compound  symmetry  system  method  remark  result
tetragonal CdNa2GeO4  I-4, no. 82  -  rMGGAC  -  m_h* (harmonic average over directions) 3.035 m₀
C5H5BrClN  Pca21  at 0.5 GPa  rVV10  doubtful  m_h* (harmonic average over directions) 3.857 m₀
orthorhombic C2Cl4N3P  Cmcm, no. 63  -  rVV10  -  m_h* (harmonic average over directions) 1.682 m₀
trigonal Pb2SrTe3  P-3m1, no. 164  lattice parameters set to SrSn2Te3 values  r²SCAN+rVV10  -  m_h* (harmonic average over directions) 0.218 m₀
monoclinic C3HClTe3  P2_1/c, no. 14  -  LDA  -  m_h* (harmonic average over directions) 1.248 m₀
rhombohedral CuLi4Br5  R3m, no. 160  -  r2SCAN  -  m_h* (harmonic average over directions) 1.222 m₀
rhombohedral Sn3HfS7Se  R3m, no. 160  (0001) biaxial strain, ε = -1.6%  TASK  -  m_h* (harmonic average over directions) 0.932 m₀
tetragonal Rb2SBr4  I4/mmm, no. 139  sheared by +1.5% between the [100] and [001] axes  LDA  doubtful  m_h* (harmonic average over directions) 6.724 m₀
monoclinic C6H4BrNO  P2_1, no. 4  -  LDA  doubtful: it relaxed to a cell whose proportions differ from the given one's by over 8%  m_h* (harmonic average over directions) 0.912 m₀
trigonal W2AlLiO8  P-3m1, no. 164  -  r2SCAN  doubtful  m_h* (harmonic average over directions) 2.163 m₀
hexagonal PbSiTeO6  P-6c2, no. 188  -  r2SCAN  -  m_h* (harmonic average over directions) 0.697 m₀; shear modulus (VRH average) 55.19 GPa; VRH Young's modulus 144.6 GPa; C11 277.3 GPa; C12 130.8 GPa
tetragonal NbVO5  P4/nmm, no. 129  uniaxial [100] strain of +0.75%  rev-vdW-DF2  -  m_h* (harmonic average over directions) 2.324 m₀; E(ε) − E(0) 0.323 meV/atom; longitudinal stress in uniaxial tension (+) or compression (−) 1.002 GPa